Computed values

MnTiO3 (R3c), at 300 K; r2SCAN+U; frequency below which heat is carried (50%): 81 cm-1; frequency below which heat is carried (90%): 228 cm-1
Si2BAs (I-42d, tetragonal), n-type carriers; HSE06 + SOC; Seebeck coefficient at 600 K (doping 1e+18 per cm³): -524 μV/K; Seebeck coefficient at 600 K (doping 1e+19 per cm³): -349 μV/K; Seebeck coefficient at 600 K (doping 1e+20 per cm³): -165 μV/K; Seebeck coefficient at 600 K (doping 1e+21 per cm³): -42 μV/K